Computed values

formula; space group; theory; remark; ΔE_mix vs. P-3m1 Ti2C and P-3m1 Ta2C [meV atom⁻¹]
Ta5Ti3C4; Cm; PBEsol; doubtful: the cell and its end members may not have kept one structure; 5.773